DFT results

Task: estimate the B2GP-PLYP-D3(BJ)//ωB97X-D3(BJ) result for the gas-phase dissociative ionization e⁻ + Co(CO)(NO)(PMe3) → Co(NO)(PMe3) + CO⁺ + 2 e⁻ (remark: not checked against measurements).
Answer: thermodynamic energy threshold E_thr at 0 K 15.67 eV